substitutionally Sn-doped MgZnO2 (Pmc21, 12.5% of Mg sites, 2.6×10²¹ cm⁻³), periodically doped ordered alloy, neutral impurities, r2SCAN cell parameters from before doping, excluding SOC by r2SCAN (remark: not checked against measurements; the host is distorted throughout the cell) -> mean energy of the Sn p level in the conduction band (above the valence band edge) 5.12 eV, bottom of the Sn p level in the conduction band (above the valence band edge) 4.75 eV, top of the Sn p level in the conduction band (above the valence band edge) 5.77 eV, filling of the Sn p level in the conduction band 0.0 %, share on Sn of the Sn p level in the conduction band 30 %